Computed values

| Formula | Symmetry | System | Method | Remark | Result |
|---|---|---|---|---|---|
| bare Ru(0001) | - | reaction RuCpEt(CO)2 → Ru(C5H5)Et(CO)* + CO* (RuCpEt(CO)2 = dicarbonyl(cyclopentadienyl)(ethyl)ruthenium) at a full inhibitor layer of (dimethylamino)trimethylsilane (bound by SiMe3(NMe2) → SiC5H14N* + ½ H2; 1.9 per nm²), 1.57 nm² cell | r2SCAN+rVV10 | the inhibitors move aside, over an unknown barrier | Bader charge of the reacting C atom at the transition state 0.72 e |
| C | Fd$\bar{3}$m | iron at an interstitial site, net charge -2 e | PBEsol | from a small supercell, whose images affect the defect strongly | distance from Fe to C (the 7th nearest C) 1.84 Å; stretching force constant between Fe and C (the 7th nearest C) 18.9 eV/Å²; distance from Fe to C (the 8th to 9th nearest C) 2.03 Å; stretching force constant between Fe and C (the 8th to 9th nearest C) 5.7 eV/Å² |
| α-quartz SiO2(0001) with 9.7 geminal silanols per nm² | - | etch step (*O)2Si(OH)2 + H2O(g) → (*O)Si(OH)3 + *OH (H2O breaking the Si-O back bond), 1.44 nm² cell | transition-state theory on HSE06-D3(BJ)//r2SCAN+rVV10 | r2SCAN+rVV10 missed its lab check on barriers | log10 of the rate of crossing the barrier in s⁻¹ (from the gas at 1 Torr, per free site, 25 °C) -23.4; log10 of the rate of crossing the barrier in s⁻¹ (from the gas at 1 Torr, per free site, 250 °C) -12.5; log10 of the rate of crossing the barrier in s⁻¹ (from the gas at 1 Torr, per free site, 600 °C) -6.6; log10 of the rate constant of crossing the barrier in s⁻¹ (from the adsorbed state, 25 °C) -20.8; log10 of the rate constant of crossing the barrier in s⁻¹ (from the adsorbed state, 250 °C) -6.7; log10 of the rate constant of crossing the barrier in s⁻¹ (from the adsorbed state, 600 °C) 0.8 |
| monolayer SnSe (SnS type) | - | with +4% biaxial strain applied, after relaxing an initially polar structure | r2SCAN | not checked against measurements | valence band maximum relative to the vacuum above -5.138 eV; conduction band minimum relative to the vacuum above -3.355 eV |
| host O atom near the interface of a-SiO$_{2}$ on a-InGaZnO$_{4}$ | - | 6.4 Å into the amorphous InGaZnO4 from interface 1, total charge +1, reaction: O-H → H on another O, sought towards the channel's middle | r2SCAN | one path at one site in one model; the start is hardly a minimum; not checked against measurements | forward barrier 0.02 eV; reaction energy (final less initial state) -0.28 eV |
| α-As2Te3 | C2/m | Hf on As's site, on the 4i site with 6 Te neighbours at a mean 2.87 Å | r2SCAN+rVV10 with HSE06 band edges + a hydrogenic model with r2SCAN's band mass | spin-orbit coupling matters here, and is left out; less sure for a partly filled d or f shell; this method missed its lab check | transition level above valence band (+1/0) 0.76 eV; transition level below conduction band (+1/0) 0.00 eV |
| gas-phase reaction SiMe2(NMe2)2 + H2O → SiMe2(NMe2)(OH) + HNMe2 | - | - | ωB97M(2)//PBE0-D3(BJ) | not checked against measurements | reaction enthalpy at 298 K -42.6 kJ/mol |
| gas-phase dissociative electron attachment e⁻ + Ge(tBu)Cl3 → Ge(tBu)Cl2 + Cl⁻ | - | - | PBE0-D3(BJ)//ωB97X-D3(BJ) | not checked against measurements | thermochemical threshold energy at 0 K 0.42 eV |
| parallel WS$_{2}$ bilayer at 50% of the in-plane displacement from AbA BcB to AbA CaC | - | 8 GPa pressure applied perpendicular to the layers, first letter is the lowest site, anion sites in capitals | HSE06-D3(BJ) on r2SCAN+rVV10 geometries | not checked against measurements; sensitive to the layer spacing, which this method didn't relax | energy (enthalpy) relative to AbA BcB stacking 70.78 meV per unit cell |
| silylation channel of the gas-phase Rh(CH$_{2}$CHCH$_{2}$)$_{3}$ + SiHCl$_{3}$ reaction leading to Rh(CH$_{2}$CHCH$_{2}$)$_{2}$(SiCl$_{3}$) + CH$_{3}$CHCH$_{2}$ | - | - | transition-state theory with Eckart tunneling on r2SCAN-D4//ωB97X-D3(BJ) | not checked against measurements | log10 of the rate constant in cm³ molecule⁻¹ s⁻¹ (100 °C, high-pressure limit) -18.9; log10 of the rate constant in cm³ molecule⁻¹ s⁻¹ (200 °C, high-pressure limit) -18.2; log10 of the rate constant in cm³ molecule⁻¹ s⁻¹ (300 °C, high-pressure limit) -17.7; log10 of the rate constant in cm³ molecule⁻¹ s⁻¹ (400 °C, high-pressure limit) -17.3 |
| orthorhombic Pca2₁ Hf$_{0.5}$Zr$_{0.5}$O$_{2}$ | - | (101) film, biaxial strain ε = +3%, one quasi-random cation arrangement in a Hf$_{16}$Zr$_{16}$O$_{64}$ cell | PBEsol | not checked against measurements | mean static permittivity (at fixed strain) 30.1; static permittivity normal to the film (at fixed strain) 26.8; mean optical permittivity 5.32; static permittivity along the long axis a (at fixed strain) 22.3; static permittivity along b (at fixed strain) 34.1; static permittivity along the polar axis c (at fixed strain) 33.8 |
| substrate-free HfO$_{2}$ film with a thickness of 5 cation layers, cut parallel to the (111) plane of the polar Pca21 crystal | - | polar axis c, with 1 × (O²⁻ added on the positive face and O²⁻ taken off on the negative face) per 45 Å² cell | r2SCAN on r2SCAN+rVV10 geometries | not checked against measurements; includes the effect of the field from its faces' net charge | excess energy per surface area (mean of both faces, relative to the crystal) 1.626 J/m²; energy relative to the bulk monoclinic (P21/c) phase 517.6 meV per cation; energy change from the bare film (per pair of charges put on the faces, negative if favorable) 0.698 eV |
| aqueous conversion of [CrF2(H2O)3] (square pyramidal, quintet) to [CrF2(H2O)4] (octahedral, quintet) | - | water gained or lost referenced to the liquid | ωB97M-V/SMD//B3LYP-D4 with no outer waters | not checked against measurements | standard Gibbs energy change at 25 °C 9.7 kJ/mol |
| Zn substituting for Si at the Σ11 (113)[1$\bar{1}$0] symmetric tilt grain boundary in fluorite CoSi$_{2}$ | - | number of solute atoms per unit GB area = 1.07 nm⁻² | r2SCAN | - | shortest Zn-Co distance 2.46 Å; shortest Zn-Si distance 2.51 Å; expansion normal to the boundary, relative to the clean one 0.02 Å |
| isolated W adatom on Cu(110) | - | - | transition-state theory on RPBE with r2SCAN+rVV10's prefactor | the same calculation in r2SCAN+rVV10 missed its lab check on barriers; the adatom is metastable, as it's lower once it enters or rearranges the surface; functionals disagree on its spin; the prefactor is assumed, and may be tenfold off; only a scale, as the barrier is under 3 kT | rate per path of hopping in the easiest direction (25 °C) 2.6e+11 s⁻¹; rate per path of hopping in the easiest direction (100 °C) 4.3e+11 s⁻¹; rate per path of hopping in the easiest direction (250 °C) 7.7e+11 s⁻¹; rate per path of hopping in the easiest direction (400 °C) 1.1e+12 s⁻¹ |
| gas-phase dissociation i-C3F7OCH3 → CH3OC(CF3)2 + F | - | parent molecule: heptafluoroisopropyl methyl ether | ωB97M-V//ωB97X-D3(BJ) | not checked against measurements | bond dissociation energy at 0 K 4.73 eV |
| CHNH$_{2}$ adsorbed on Ru/Si-terminated CsCl-type RuSi(110) | - | - | rev-vdW-DF2 | - | shortest bond from adsorbate C to surface Ru 2.00 Å; C-H bond length within the adsorbate 1.10 Å; C-N bond length within the adsorbate 1.32 Å; N-H bond length within the adsorbate 1.02 Å |
| amorphous In-Ga-Zn-O (In:Ga:Zn = 4:1:1) | - | O atom (neighbours In at 2.10 Å (which has 4 O), Zn at 2.13 Å (5 O), In at 2.27 Å (6 O), In at 2.29 Å (4 O); 3.31 Å from the defect) at an O vacancy holding one H (charge 0; as H on metal; the missing O was bonded to 2 In, 1 Ga and 1 Zn; nearest metals Zn at 1.9 Å, In at 1.9 Å, Zn at 2.7 Å, In at 2.7 Å and In at 3.5 Å) | HSE06 on r2SCAN geometries | a learned potential made the glass; it may ionize in a larger cell; this form is never the stable one in HSE06 | net s spin on the atom (in its PAW sphere) 0.008 electrons; net p spin on the atom (in its PAW sphere) 0.049 electrons |
| dissociation of adsorbed CH$_{3}$CC into adsorbed CH$_{2}$CC and an adsorbed H atom on Ni-terminated δ-Ni$_{2}$Si(100) (axes b < a < c) | - | - | harmonic transition-state theory on RPBE//rev-vdW-DF2 | - | log10 of the forward rate constant in s⁻¹ (200 °C) -0.8; log10 of the forward rate constant in s⁻¹ (300 °C) 1.3; log10 of the forward rate constant in s⁻¹ (400 °C) 2.8; log10 of the backward rate constant in s⁻¹ (300 °C, per site at unit coverages) 8.0 |
| the aqueous equilibrium [Fe(H2O)6]³⁺ + C3H3N2⁻ ⇌ [Fe(C3H4N2)(OH)(H2O)4]²⁺ + H2O | - | ligand, in any protonation state: pyrazole | ωB97M-V/SMD//B3LYP-D4 with 12 explicit outer waters | this method missed its lab check; the method's mean absolute error on like measurements is 1.8 log units | log10 of the binding constant at 25 °C 13.8; standard Gibbs energy of reaction at 25 °C -79.0 kJ/mol |
| amorphous In-Zn oxide (In:Zn = 5:1) | - | O atom (bonded to 3 In and 1 Zn; 2.61 Å from the defect) at an O vacancy holding two H (charge 0; as two H on metals; the missing O was bonded to 3 In; nearest metals In at 2.0 Å, In at 2.1 Å, In at 2.3 Å, In at 2.8 Å and In at 3.3 Å) | r2SCAN | such values missed their lab check; a learned potential made the glass | quadrupole coupling C_Q of ¹⁷O 2.50 MHz; field-gradient asymmetry η 0.87 |
| alpha-Al2O3 | R-3c | Se on O's site, net spin 1 μB at charge +3 and 0 μB at charge +2, in a metastable form at charge +3 | HSE06 | one charge is never the lowest (negative U); such energies were too low in their lab check | vertical emission energy if radiative (electron capture at charge +3) 5.39 eV; vertical photoionization energy (hole release from charge +3) 2.72 eV |
| non-crystalline In-Zn oxide of metal composition In:Zn = 1:1 | - | In atom (bonded to 6 O; 2.64 Å from the defect) at an O vacancy (charge 0; the missing O was bonded to 4 In; nearest metals In at 1.7 Å, In at 2.2 Å, In at 2.3 Å, In at 2.6 Å and Zn at 3.1 Å) | r2SCAN | such values missed their lab check, which had only other elements; a learned potential made the glass; includes a lasting rearrangement of the glass | quadrupole coupling C_Q of ¹¹⁵In -255 MHz; field-gradient asymmetry η 0.81 |
| SiClN(C(CH$_{3}$)(NCH$_{3}$))(CH$_{3}$) adsorbed on Ni/Si-terminated NiSi(111) | - | - | RPBE//rev-vdW-DF2 | the same calculation in rev-vdW-DF2 missed its lab check; some starts fell apart, so it may be short-lived | formation energy (against CH4(g), NH3(g), SiH4(g), HCl(g) and H2(g)) 4.18 eV |